Simulation summary

When AgCoS2 (P63/mmc) is calculated with r²SCAN, the shear modulus is 33.5 GPa, the Young's modulus is 90.4 GPa, the Poisson ratio is 0.35, the density is 5.59 g/cm³, the hydrostatic bulk modulus is 97.2 GPa and the universal anisotropy index is 5.8.

We ran r²SCAN+rVV10 on rhombohedral Na2LiLaBr6 (R3) and found that its electrons per atom (filled shells, La 5d) is 1.6, its electrons per atom (filled shells, La 4f) is 0.2, its band centre from the valence band top (filled shells, La 4f) is -0.54 eV, its electrons per atom (filled shells, Br 4p) is 5.6 and its band centre from the valence band top (filled shells, Br 4p) is -0.93 eV.